Calculations on a Zn atom (bonded to 4 O; 2.67 Å from the defect) at an O vacancy (charge +2; the missing O was bonded to 1 Ga and 3 Zn; nearest metals Zn at 2.1 Å, Zn at 2.6 Å, Zn at 2.7 Å, Ga at 2.9 Å and In at 3.5 Å) in InGaZnO<sub>4</sub> in the amorphous phase with r2SCAN (remark: such values missed their lab check; a learned potential made the glass) yield a ⁶⁷Zn C_Q of -20.8 MHz and a quadrupolar asymmetry of 0.70.
Calculations on a Zn atom (bonded to 4 O at 1.93 to 2.02 Å) (the lower in coupling of 2 such) in amorphous oxide of In and Zn in the atomic ratio 1:3 (quenched sample no. 1, free of defects) with HSE06 on r2SCAN geometries (remark: such values missed their lab check; a learned potential made the glass) yield a ⁶⁷Zn C_Q of -11.0 MHz.
Calculations on a Zn atom (bonded to 4 O; 2.76 Å from the defect) at interstitial H (charge +1; as a hydroxyl; nearest metals In at 2.6 Å, In at 2.7 Å, Zn at 2.7 Å, Zn at 2.8 Å and Zn at 3.0 Å) in amorphous In-Ga-Zn-O (In:Ga:Zn = 2:1:2) with r2SCAN (remark: such values missed their lab check; a learned potential made the glass) yield a ⁶⁷Zn C_Q of -23.2 MHz and a quadrupolar asymmetry of 0.58.